Within hybrid DFT (HSE06), Ca₂CoPt₃Si₄ in No. 115 (remark: doubtful: the run may have ended in a false, metastable or unconverged electronic or spin state) is found to have a density of states within about 0.4 eV of the Fermi level of 0.332 states/eV per atom, a spin polarisation near the Fermi level of 1.46 % and a largest spin moment on one atom of 1.329 μB.
Sn substituting for Mg in BaCa4Mg in P4/mmm (1 in 4) was studied in DFT (PBEsol), where its density of states within about 0.4 eV of the Fermi level equals 1.164 states/eV per atom.
Within HISS, N substituting for C (next to 6 Ti) in ZrTi3C2 in P-3m1 (1 in 12) is found to have a density of states within about 0.4 eV of the Fermi level of 0.490 states/eV per atom.
Within DFT (PBEsol), Sr at the Ba position in Ba₂P in No. 64 (substitution level 1/16) is found to have a density of states within about 0.4 eV of the Fermi level of 0.686 states/eV per atom.
Within DFT (r2SCAN), Cd at the Sn position in NiCuSn₄ in No. 123 (substitution level 1/16) is found to have a density of states within about 0.4 eV of the Fermi level of 0.370 states/eV per atom.
Within r²SCAN+D3(BJ), ordered PtSe₁.₅Te₀.₅ in No. 11 is found to have a density of states within about 0.4 eV of the Fermi level of 0.293 states/eV per atom.
Within r²SCAN+SOC, a neutral Sb-on-Pd antisite (site 3 of 3) in ordered LaPd₂Sb₁.₅As₀.₅ in No. 115 (30 atoms/cell) is found to have a density of states within about 0.4 eV of the Fermi level of 0.422 states/eV per atom.
Ta at the Nb position (site 1 of 3) in Nb₅Ru in No. 12 (substitution level 1/20) was studied in DFT (PBEsol), where its density of states within about 0.4 eV of the Fermi level equals 0.814 states/eV per atom.
Within MS-B86bl, a neutral vacancy on the Au sublattice (next to 12 Au) in CaAu₇ in No. 225 (32 atoms/cell) is found to have a density of states within about 0.4 eV of the Fermi level of 0.342 states/eV per atom.
Within DFT (r2SCAN), a neutral vacancy on the Ir sublattice in BaIr₂BP in No. 107 (25 atoms/cell) is found to have a density of states within about 0.4 eV of the Fermi level of 0.348 states/eV per atom.
A neutral Mg vacancy (site 2 of 3) in Mg5Pd in P4/mmm (24-atom cell) was studied in vdW-DF-cx, where its density of states within about 0.4 eV of the Fermi level equals 0.372 states/eV per atom.
Al substituting for Ge in LaAg2SnGe in I4mm (1 in 5) was studied in DFT (PBEsol), where its density of states within about 0.4 eV of the Fermi level equals 0.300 states/eV per atom.
A neutral vacancy on the Sn sublattice in SnSi₅CGe₅ in No. 25 (48 atoms/cell) was studied in DFT (LDA), where its density of states within about 0.4 eV of the Fermi level equals 0.128 states/eV per atom.
Ta2As3P in C2/m was studied in hybrid DFT (HSE06), where its density of states within about 0.4 eV of the Fermi level equals 0.079 states/eV per atom.
B2 PtAl in No. 221 was studied in hybrid DFT (HSE06) (remark: doubtful), where its density of states within about 0.4 eV of the Fermi level equals 0.258 states/eV per atom.
ScZr₃Ru₄ in No. 166 was studied in DFT (r2SCAN), where its density of states within about 0.4 eV of the Fermi level equals 0.287 states/eV per atom.